rev-vdW-DF2 predicts that Ni(cyclo[CCHCHCHCH])(NO) adsorbed on Ni/Si-terminated NiSi(010) (axes b < a < c) (remark: an adsorbate's ring lies on the surface, and has nearly left its metal) has a net charge of the adsorbed species by Bader analysis of -2.81 e, a Δφ on adsorption at 1.16 nm² per adsorbate of -0.45 eV and an upper end of the adsorbate's harmonic vibrational spectrum of 3131 cm⁻¹.
LAK on r2SCAN geometries gives InSb (F-43m) at a substitutional Si doping level of 2.3×10²⁰ cm⁻³ (Sb-site dopant fraction x = 1.56%) (neutral dopants in a periodic supercell, lattice constants fixed at the undoped r2SCAN+rVV10 values, without SOC) (remark: the same calculation in HSE06 missed its lab check) a Burstein–Moss shift of the undoped host at the same hole concentration in the rigid-band approximation of 0.270 eV, a plasma effective mass of holes (undoped host, rigid bands, same carrier density) of 0.371 m0 and an unscreened plasma frequency ħω_p (rigid-band model of the undoped host, same hole density) of 0.916 eV.
r2SCAN on r2SCAN+rVV10 geometries predicts that a Si atom (in SiH3; bonded to 3 H, and to C of the surface) of reacted SiH4 (split into SiH3 (on C) and H (on C)) on clean diamond(100)-(2×1) surface with symmetric dimers (adsorption density 0.99 nm⁻²) (remark: other products may be lower) has a ground-state partial charge on Si from Bader analysis of 2.61 e, a Bader charge on Si in the core-hole state, including the charge of the hole of 1.66 e and an increase in the adsorbate's Bader electron population with the core hole (an overestimate of the charge transfer) of 0.70.
a mean-field microkinetic model on optB88-vdW//rev-vdW-DF2 (worse than guessing on published processes) gives thermal ALD of Ni2Si on Ni-terminated δ-Ni2Si(100) (axes b < a < c) from Ni(EtCp)2, then SiHCl3, then H2 (doses: 10 Pa for 2 s then 100 Pa for 10 s then 100 Pa for 10 s, with 5 s purges) (remark: this model missed its lab check; growth from the precursor alone may be false; the model has no sink for the precursor's carbon, so any that stays limits growth; unlimited, CVD-like growth from an endless supply of gas, with solid C favoured; the amount may depend on the film's assumed reach) a net per-cycle Ni growth at 400 °C of 51 atoms/nm² and a net per-cycle Si growth at 400 °C of 26 atoms/nm².
transition-state theory on r2SCAN+rVV10 predicts that the reaction N-SiH(NH2)2* + NH3 → N-Si(NH2)3* + H2 (co-reactant's ligand exchange; following N-H* + SiH2Cl2 → N-SiH2Cl* + HCl and then N-SiH2Cl* + NH3 → N-SiH2(NH2)* + HCl and then N-SiH2(NH2)* + NH3 → N-SiH(NH2)2* + H2; the grafted Si is bonded to one NH of the surface) on β-Si3N4(0001) with 6.0 NH2 and 6.0 NH per nm² (1.50 nm² cell) (remark: this method missed its lab check on barriers; a higher saddle may lie on the way) has a base-10 logarithm of the forward reaction rate constant (s⁻¹) from the adsorbed complex at 300 °C of -2.7 and a base-10 logarithm of the forward reaction rate constant (s⁻¹) from the adsorbed complex at 400 °C of -0.7.
HISS gives an interstitial O atom close to the interface of amorphous HfO2 with single-layer WS2 (0.1 Å into the monolayer WS2 from interface 1, bonded to 1 S at charge 0, bonded to 1 H + 1 Hf at charge -2, Fermi level at the VBM of monolayer WS2, against O2 molecules) (remark: one site in one model; the defect moves or rebonds away from this site; not checked against measurements) a formation energy for a defect charge of -2 of 1.78 eV.
harmonic transition-state theory on optB88-vdW//rev-vdW-DF2 predicts that HBr* → Br* + H* bond scission on Al-terminated Al3Ti (110) pre-covered with 8.6 Br nm⁻² (surface cell area 1.4 nm²) (remark: the same calculation in rev-vdW-DF2 missed its lab check on clean surfaces' barriers; the layer has a lower arrangement that the search missed; the surface itself rearranges; counts from the reactant's rearranged layer; may include a further rebuilding of the surface) has a log10 of the reactive sticking coefficient at 300 °C, neglecting site blocking by the layer of -9.2.
r2SCAN+rVV10 predicts that the band of the rock of CH3 bonded to N (the 2nd highest in wavenumber of 3 such; one mode per cell) at the reacting site before the step O-H* + (O)2Hf(C5H5)(NMe2)* → (O)3Hf(C5H5)* + HNMe2 (earlier: HfCp(NMe2)3 binds at O-H and loses NMe2 as HNMe2, then the grafted group loses NMe2 as HNMe2 to another O-H) on amorphous SiO2 with 4.1 OH/nm² (cell area 1.5 nm²) (remark: such values missed their lab check in r2SCAN+rVV10; one small patch, and a learned potential made the glass) has a harmonic wavenumber of 1147 cm⁻¹ and a harmonic freq. (deuterated, H → D) of 927 cm⁻¹.
HSE06 hybrid DFT predicts that a tellurium atom occupying an oxygen lattice site (Te_O) in m-O2Zr (charge +1, spin 1/2, on the O site with 3 Zr at a mean 2.09 Å, about C1 symmetry, nucleus: Zr with 6 O at 2.04 to 2.31 Å and 1 Te at 2.71 Å, 2.71 Å from the atom with the most spin) (remark: this charge is never the stable one) has a spin-up minus spin-down electron count in the atom's Voronoi cell of 0.126 electrons, a l = 0 projected spin population in the atom's PAW sphere of 0.017 electrons, a p-projected spin magnetization within the atom's PAW sphere of 0.007 electrons, an atomic d spin population ρ_d (PAW sphere) of 0.061 electrons and a f-orbital spin population in the atom's PAW sphere of 0.001 electrons.
r2SCAN on HSE06 geometries predicts that a germanium atom occupying a silicon lattice site neighboring a vanadium atom occupying a silicon lattice site in 4H-CSi (P63mc, hexagonal) (4H polytype, charge 0, spin 1/2, on the hexagonal site of Si and the quasi-cubic site of Si, about Cs symmetry, nucleus: Si with 4 C at 1.86 to 1.89 Å, 3.13 Å from the atom with the most spin, mean of 2 alike) has a spin-up minus spin-down electron count in the atom's Voronoi cell of 0.010 electrons.
r2SCAN on HSE06 geometries gives the carbon-vacancy pair (C_Al–V_Al) in sapphire (Al2O3) (charge +2, spin 2, about C1 symmetry, nucleus: O with 4 Al at 1.87 to 2.00 Å, 9.22 Å from the atom with the most spin) (remark: the ground state is unsure) a ¹⁷O NQCC of 3.11 MHz and a spin-up minus spin-down electron count in the atom's Voronoi cell of 0.153 electrons.
r2SCAN-D4/SMD//B3LYP-D4 with no outer waters gives the aqueous conversion of [Pt(CH2N5)(OH)(H2O)2] (square planar, singlet, ligand bound by 1 ring N) to [Pt(CH3N5)(OH)2(H2O)] (square planar, singlet, ligand bound by 1 ring N, protonated at ring N) (balanced by liquid water; ligand, in any protonation state: 5-aminotetrazolate) (remark: not checked against measurements) a standard free energy change ΔG° at 25 °C of 1.4 kJ/mol.
TASK gives Al on Si's site near the interface of SiO2 on the polar faces of 4H-SiC (1.3 Å into the amorphous SiO2 from interface 2, the C face, (000-1), of 4H-SiC against SiO2, at a site bonded to 1 C + 3 O) (remark: one site in one model; the same calculation in HSE06 missed its lab check) a defect level (0/-1) above E_V of 4H-SiC of 0.01 eV.
RPBE gives a Si dangling bond (backed by three O) near the interface of SiO2 on Si0.5Ge0.5(001) strained to Si (3.6 Å into the amorphous SiO2 from interface 2, total charge 0, reaction: Si-H + NH3 → Si-NH2 + H2) (remark: one path at one site in one model; not checked against measurements) an energy of the transition state with respect to a lone neutral passivated site and a free NH3 molecule of 1.86 eV.
r2SCAN on HSE06 geometries gives Ga on As's site next to Zn on Ga's site in zinc-blende GaAs (F-43m) (charge 0, spin 1/2, about Cs symmetry, nucleus: Ga with 3 Ga at 2.40 to 2.50 Å, part of the defect and with the most spin) (remark: probably depends on the cell's size) a spin-up minus spin-down electron count in the atom's Voronoi cell of 0.203 electrons.
LAK on r2SCAN geometries gives an O atom (bonded to 2 Ga and 1 Zn; 3.07 Å from the defect) at an O vacancy holding one H (charge +1; as H on metal; the missing O was bonded to 1 Ga and 2 Zn; nearest metals Ga at 1.8 Å, Zn at 1.9 Å, Zn at 2.6 Å, Zn at 3.4 Å and Ga at 3.4 Å) in a-Ga-Zn-O (cation ratio Ga:Zn = 1:2) (remark: such values missed their lab check; a learned potential made the glass) a ¹⁷O QCC (C_Q) of 4.13 MHz.